Within r2SCAN, an atomically thin sheet of ordered MoTe1.25Se0.5S0.25 is found to have a ΔE_mix vs. isostructural 2D Mo2SeS3 and 2D Mo2Te3Se of 0.256 meV atom⁻¹.